Calculated properties

DD-RSH-CAM predicts that a Co-for-Mg substitution in cubic magnesium oxide in Fm-3m (remark: a charge may not be stable; the carriers may be the host's own; this method missed its lab check) has a highest stable charge state of 3 e.
r²SCAN gives an O atom (neighbours In at 2.11 Å (which has 5 O), In at 2.14 Å (6 O), In at 2.19 Å (5 O), In at 2.55 Å (5 O); 3.18 Å from the defect) at an O vacancy holding one H (charge +1; as H on metal; the missing O was bonded to 3 In; nearest metals In at 2.0 Å, In at 2.2 Å, In at 2.5 Å, Ga at 3.4 Å and In at 3.4 Å) in indium gallium oxide (amorphous, 1 In per 1 Ga) (remark: such values missed their lab check; a learned potential made the glass; the sign means little, as η is near 1) a C_Q (e²qQ/h) of ¹⁷O of -2.76 MHz and a η (EFG) of 0.85.
r2SCAN+rVV10 gives a C atom (in CO; bonded to O, and to Si of the surface) of reacted Mo(CO)6 (split into C5MoO5 (on Si) and CO (on Si)) on bare Si(100) in the p(2×2) buckled-dimer reconstruction (coverage 0.85 per nm²) (remark: other products may be lower) a bond length d(C-O) of 1.14 Å, a carbon–silicon bond distance to the surface of 1.85 Å and a height h above the top non-H atom of the adsorbate-free slab of 1.0 Å.
PBEsol ΔSCF on r2SCAN geometries gives a complex of an O-for-Se substitution and a P-for-Se substitution in 2H-tungsten diselenide (2H polytype, at the measured lattice, charge -1, atom: O with 3 W at 2.07 to 2.08 Å, part of the defect) (remark: such values missed their lab check) an O 1s core-level shift with respect to O_Se in the 0 charge state of -0.46 eV.